When an isolated sheet of Bi1 Se4 Te1 [P2/m, no. 10] (layer count 2) is calculated with LDA, the cleavage energy is 0.34 J/m2.
When a sheet of Sn5S2Se8 [C2/m] (1 layer) is calculated with HSE06+D3, the cleavage energy is 0.21 J/m2.